First-principles data

We ran DFT (r2SCAN) on CrBON in Pmc21 and found that its rms displacement along one axis at 0 K (Cr) is 0.039 Å, its rms displacement along one axis at 0 K (B) is 0.051 Å, its rms displacement along one axis at 0 K (O) is 0.049 Å and its rms displacement along one axis at 0 K (N) is 0.046 Å.

When tin(IV) sulfite in P21/c is calculated with DFT (r2SCAN), the mean phonon frequency (Sn) is 199 cm-1, the mean phonon frequency (S) is 496 cm-1 and the mean phonon frequency (O) is 460 cm-1.

When SrSc4Si5O17 in P21/m (600 K) is calculated with DFT (r2SCAN), the cubic forces at classical thermal displacements percent of harmonic is 19, the four phonon percent of heat carrying phonons scattering is 15 and the tunnelling percent of conductivity is 40.

When Ba3InCl3F6 in P63/m (at 300 K) is calculated with DFT (r2SCAN), the median speed (heat carriers along the best direction) is 1.6 km/s and the median lifetime (heat carriers along the best direction) is 8.5 ps.

We ran r2SCAN+U+rVV10 on CsTiI3 in C2/c and found that its rms displacement at 298 K (Cs, a) is 0.199 Å, its rms displacement at 298 K (Cs, b) is 0.199 Å, its rms displacement at 298 K (Cs, c) is 0.223 Å, its rms displacement at 298 K (Ti, a) is 0.139 Å, its rms displacement at 298 K (Ti, b) is 0.137 Å and its rms displacement at 298 K (Ti, c) is 0.167 Å.

When rock-salt lithium hydride (300 K) is calculated with DFT (r2SCAN), the frequency below which heat is carried (50%) is 207 cm-1 and the frequency below which heat is carried (90%) is 355 cm-1.

We ran DFT (r2SCAN) on SrNi2P2 in I4/mmm and found that its superconducting temperature at other mu star (0.10) is 4.0 K and its superconducting temperature at other mu star (0.16) is 1.7 K.

We ran r2SCAN+rVV10 on PdGeSeS2 in C2/m (600 K) and found that its cubic forces at classical thermal displacements percent of harmonic is 24, its four phonon percent of heat carrying phonons scattering is 19 and its tunnelling percent of conductivity is 2.

When TlTmS2 in R-3m (300 K) is calculated with r2SCAN+rVV10, the median free path (heat carriers) is 11 nm, the median speed (heat carriers) is 1.8 km/s and the median lifetime (heat carriers) is 5.9 ps.

When MgGa2Te4 in I422 is calculated with r2SCAN+rVV10 (remark: has imaginary modes; without LO-TO splitting), the highest zone-center phonon is 240 cm⁻¹.

We ran r2SCAN + spin-orbit coupling on scheelite-type AgTcO4 in I41/a and found that its undoped Seebeck coefficient (a, 900 K) is -586 μV/K and its undoped Seebeck coefficient (c, 900 K) is -868 μV/K.

When Ba3B2S6 in C2/c (at 600 K) is calculated with r2SCAN+rVV10, the frequency below which heat is carried (50%) is 39 cm-1 and the frequency below which heat is carried (90%) is 91 cm-1.